Simulation summary

## clean GaN(000-1)-(2×2) surface with Ga adatoms, neutral O atom on N's site, 1.05 nm² cell
r²SCAN+rVV10 results
remark: includes a rearrangement of the surface; the polar slab has an unscreened field; the reference has a trapped carrier, so it depends on that one's depth
mean length of the O atom's bonds to the host (in the top atomic layer (a site that bears an adatom)): 1.92 Å
mean O–host bond length d_avg at a site in the third atomic layer: 1.94 angstrom